Calculated properties

At the PET-MAD-S 1.6 (machine-learned potential) level, Zn<sub>3</sub>Hg<sub>2</sub>S<sub>4</sub>Se (I-4m2, no. 119) shows a lowest Γ-point phonon frequency excluding acoustic modes (imaginary reported as negative) of 21.65 1/cm. At the PET-MAD-S 1.6 (machine-learned potential) level, PbRaCl<sub>6</sub> (R-3, no. 148) shows a lowest Γ-point phonon frequency excluding acoustic modes (imaginary reported as negative) of 25.29 1/cm. At the LDA level, SrPbSTe (R3m, no. 160) shows a lowest Γ-point phonon frequency excluding acoustic modes (imaginary reported as negative) of 66.69 1/cm. According to MACE-MPA-0 (machine-learned potential), ScPt2Si2 (I4/mmm) has a lowest Γ-point phonon frequency excluding acoustic modes (imaginary reported as negative) of 46.56 1/cm. According to EAM (force field), Al<sub>6</sub>Ta (C2/m, no. 12) has a lowest Γ-point phonon frequency excluding acoustic modes (imaginary reported as negative) of 53.73 1/cm. At the PET-OMat-S (machine-learned potential) level, PdTe (Fm-3m) (+1.5% biaxial strain in the (001) plane) shows a lowest Γ-point phonon frequency excluding acoustic modes (imaginary reported as negative) of 108.1 1/cm. At the PBEsol level, Zn<sub>6</sub>Si<sub>2</sub>NF (Fm-3m, no. 225) shows a lowest Γ-point phonon frequency excluding acoustic modes (imaginary reported as negative) of -150.4 1/cm. According to PET-OMat-S (machine-learned potential), Rh3Cu5 (I-4m2) has a lowest Γ-point phonon frequency excluding acoustic modes (imaginary reported as negative) of 100.8 1/cm. At the PET-OMat-S (machine-learned potential) level, Hf3Zr3PtNi (R3) shows a lowest Γ-point phonon frequency excluding acoustic modes (imaginary reported as negative) of 61.48 1/cm. According to SevenNet-l3i5+D3(BJ) (machine-learned potential), CIN (Pmmn, no. 59) (remark: doubtful: it relaxed to a cell whose proportions differ from the given one's by over 8%) has a lowest Γ-point phonon frequency excluding acoustic modes (imaginary reported as negative) of 33.88 1/cm. According to PET-OMAD-S+D3(BJ) (machine-learned potential), Zn<sub>3</sub>Mg<sub>3</sub>Se<sub>4</sub>Te<sub>2</sub> (P3m1, no. 156) has a lowest Γ-point phonon frequency excluding acoustic modes (imaginary reported as negative) of 17.78 1/cm. At the PBEsol level, In<sub>2</sub>Ta<sub>3</sub>Hf<sub>3</sub> (I4mm, no. 107) shows a lowest Γ-point phonon frequency excluding acoustic modes (imaginary reported as negative) of 66.62 1/cm. At the PET-MAD-S 1.6+D3(BJ) (machine-learned potential) level, ScB4Sb5 (I-4) shows a lowest Γ-point phonon frequency excluding acoustic modes (imaginary reported as negative) of 64.55 1/cm. According to PET-OMAD-S (machine-learned potential), AlAg<sub>7</sub> (Fm-3m, no. 225) has a lowest Γ-point phonon frequency excluding acoustic modes (imaginary reported as negative) of 46.99 1/cm. According to PET-OMat-S (machine-learned potential), WCoCa<sub>2</sub>O<sub>6</sub> (Fm-3m, no. 225) has a lowest Γ-point phonon frequency excluding acoustic modes (imaginary reported as negative) of -210.5 1/cm. According to PBEsol, hafnium germanate (Cmmm, no. 65) has a lowest Γ-point phonon frequency excluding acoustic modes (imaginary reported as negative) of 132.1 1/cm, an average high-frequency dielectric constant of 4.688 and a long-wavelength index of refraction (isotropic average) of 2.165. At the N12 level, BiAgSr<sub>2</sub> (Fm-3m, no. 225) shows a lowest Γ-point phonon frequency excluding acoustic modes (imaginary reported as negative) of 57.53 1/cm. According to PET-MAD-S 1.6+D3(BJ) (machine-learned potential), C<sub>22</sub>H<sub>14</sub>N<sub>2</sub> (P2<sub>1</sub>/c, no. 14) (at 4.5 GPa) has a lowest Γ-point phonon frequency excluding acoustic modes (imaginary reported as negative) of 57.81 1/cm. At the SevenNet-l3i5 (machine-learned potential) level, CuLaSb<sub>2</sub>O<sub>7</sub>Cl (P4/mmm, no. 123) shows a lowest Γ-point phonon frequency excluding acoustic modes (imaginary reported as negative) of -129.6 1/cm. According to SevenNet-l3i5 (machine-learned potential), RhMo<sub>2</sub>Ta<sub>3</sub> (P4/mmm, no. 123) has a lowest Γ-point phonon frequency excluding acoustic modes (imaginary reported as negative) of 62.84 1/cm. At the PET-OMat-S (machine-learned potential) level, Ni<sub>4</sub>Au<sub>3</sub> (C2/m, no. 12) shows a lowest Γ-point phonon frequency excluding acoustic modes (imaginary reported as negative) of 77.03 1/cm. At the MACE-MPA-0 (machine-learned potential) level, PbNiO3 (Pm-3m) shows a lowest Γ-point phonon frequency excluding acoustic modes (imaginary reported as negative) of -110.9 1/cm. According to MACE-MPA-0+D3(BJ) (machine-learned potential), ScHOSe (Cmc2<sub>1</sub>, no. 36) has a lowest Γ-point phonon frequency excluding acoustic modes (imaginary reported as negative) of 57.99 1/cm. At the PET-OMat-S+D3(BJ) (machine-learned potential) level, GaAuS<sub>2</sub> (I-42d, no. 122) shows a lowest Γ-point phonon frequency excluding acoustic modes (imaginary reported as negative) of -31.76 1/cm.